First-principles data

crystal	symmetry	theory	magnetic moment [Bohr magnetons per atom]
C3 Ta2 V2	C2/m	DFT (r2SCAN)	0.00
Al3 Ga1 O6	Cm	DFT (r2SCAN)	0.00
Si8 Tc1 W3	P4/mmm	DFT (r2SCAN)	0.00
K2 Li1 O24 Si8 Ti4	P-1	DFT (r2SCAN)	0.00